Computed values

Q: What does r2SCAN+rVV10 give for LaWB<sub>4</sub> (#55)?
A: The mass density is 8.79 g/cm3, the decomposition energy (negative if stable) is 32 meV atom⁻¹ and the crystal binding energy relative to isolated atoms is 6.81 eV per atom.

Task: estimate the r2SCAN meta-GGA result for Cu<sub>5</sub>O (#139).
Answer: mass density 8.12 g/cm3, decomposition energy (negative if stable) 127 meV atom⁻¹, crystal binding energy relative to isolated atoms 3.85 eV per atom and total density of states (TDOS) at E<sub>F</sub> 0.20 per eV per atom

Q: What does r2SCAN meta-GGA give for Ba<sub>4</sub>Al<sub>6</sub>O<sub>12</sub>(O<sub>2</sub>) (#42)?
A: The mass density is 3.72 g/cm3, the decomposition energy (negative if stable) is 22 meV atom⁻¹ and the crystal binding energy relative to isolated atoms is 6.04 eV per atom.

Task: estimate the r2SCAN meta-GGA result for PtSbAs (#62).
Answer: mass density 9.83 g/cm3, decomposition energy (negative if stable) 150 meV atom⁻¹, crystal binding energy relative to isolated atoms 4.11 eV per atom and total density of states (TDOS) at E<sub>F</sub> 0.19 per eV per atom

Q: What does r2SCAN+rVV10 give for Tl2ThBr6 (P21/c)?
A: The mass density is 5.81 g/cm3, the decomposition energy (negative if stable) is 19 meV atom⁻¹ and the crystal binding energy relative to isolated atoms is 3.72 eV per atom.

Task: estimate the r2SCAN meta-GGA result for Ti<sub>12</sub>Mo<sub>4</sub>N<sub>15</sub> (#42).
Answer: mass density 6.39 g/cm3, decomposition energy (negative if stable) 36 meV atom⁻¹, crystal binding energy relative to isolated atoms 6.43 eV per atom and total density of states (TDOS) at E<sub>F</sub> 0.44 per eV per atom

Task: estimate the r2SCAN meta-GGA result for Mg<sub>2</sub>ZnS<sub>3</sub> (#36).
Answer: mass density 2.69 g/cm3, decomposition energy (negative if stable) 24 meV atom⁻¹ and crystal binding energy relative to isolated atoms 3.71 eV per atom

Task: estimate the r2SCAN+rVV10 result for OsInGa2 (P42nm).
Answer: mass density 9.49 g/cm3 and crystal binding energy relative to isolated atoms 4.48 eV per atom

Q: What does r2SCAN meta-GGA give for LaNb<sub>7</sub>O<sub>12</sub> (#14)?
A: The mass density is 6.53 g/cm3, the decomposition energy (negative if stable) is -7 meV atom⁻¹ and the crystal binding energy relative to isolated atoms is 6.95 eV per atom.

Q: What does r2SCAN+rVV10 give for CdAl<sub>2</sub>SnN<sub>4</sub> (#7)?
A: The mass density is 5.61 g/cm3, the decomposition energy (negative if stable) is 56 meV atom⁻¹ and the crystal binding energy relative to isolated atoms is 4.73 eV per atom.

Q: What does r2SCAN meta-GGA give for UWC<sub>2</sub> (#62)?
A: The mass density is 14.58 g/cm3, the decomposition energy (negative if stable) is -161 meV atom⁻¹, the crystal binding energy relative to isolated atoms is 7.54 eV per atom and the total density of states (TDOS) at E<sub>F</sub> is 0.56 per eV per atom.

Task: estimate the r2SCAN meta-GGA result for beta-YAl<sub>3</sub>.
Answer: mass density 3.63 g/cm3, decomposition energy (negative if stable) 8 meV atom⁻¹ and total density of states (TDOS) at E<sub>F</sub> 0.31 per eV per atom
When YAl3 (hexagonal, high-temperature) is measured, the density is 3.6 g/cm³.

Task: estimate the HSE06+D3 result for RhPd4HgCd4 (R3m).
Answer: mass density 12.16 g/cm3 and decomposition energy (negative if stable) 16 meV atom⁻¹

Q: What does r2SCAN+U+rVV10 give for LaCuO<sub>2</sub> (#11)?
A: The mass density is 6.51 g/cm3 and the decomposition energy (negative if stable) is 171 meV atom⁻¹.

Task: estimate the r2SCAN+D4 result for HoTe<sub>3</sub> (#164).
Answer: mass density 6.70 g/cm3

Q: What does r2SCAN meta-GGA give for Li<sub>15</sub>MnO<sub>8</sub> (#25)?
A: The mass density is 2.05 g/cm3 and the crystal binding energy relative to isolated atoms is 3.84 eV per atom.